Formula	Space group	Functional	Remark	Highest phonon wavenumber at q = 0 (without LO–TO splitting) [cm⁻¹]
tetragonal IrKLaO₄	I4mm	SevenNet-l3i5 (machine-learned potential)	without LO-TO splitting	561
hexagonal CdTe₃Zn₂	P6₃mc	MACE-MPA-0 (machine-learned potential)	without LO-TO splitting	177